Simulation summary

| Formula | Space group | Case | Method | Remark | Result |
|---|---|---|---|---|---|
| intermetallic MgTaPd6 | No. 123 | neutral vacancy on the palladium sublattice (V(Pd)) (next to 4 Mg and 8 Pd), 32-atom simulation cell | HISS | - | N(E) within ~0.4 eV of E_F 0.185 states/eV per atom |
| RbSbO2 | No. 15 | (001) surface plane, t_film = 7.0 Å | HSE12s+SOC | - | electron affinity χ 1.59 eV |
| ordered Hf0.5Zr0.5S1.5Se0.5 | No. 12 | 2D sheet, 3L | WC | - | electron affinity χ 5.35 eV |
| HBiSe2O6 | No. 9 | 2D sheet, 3L | HSE06+D3 | doubtful | VBM depth below vacuum 6.22 eV |
| intermetallic LaYBi2 | No. 166 | - | PET-OMat-S (machine-learned potential) | - | ΔH_f -0.96 eV per atom |
| BaTeSeS | No. 25 | - | RPA@r2SCAN | - | formation energy referenced to the P4mm phases of BaTeSe2 and BaTeS2 14.36 meV per atom |
| calcium copper oxide (CaCuO2) | No. 123 | tin substituting for copper (Sn(Cu)), sublattice concentration 1/8 | DFT (r2SCAN) | doubtful | ΔE_sub -0.19 eV |
| Co4CuGa5 | P4/mmm | (110) surface, 8.0 Å film | r2SCAN+rVV10 | - | N(E) within ~0.2 eV of E_F 0.463 states/eV per atom; highest spin magnetic moment among all atomic sites 1.230 μB |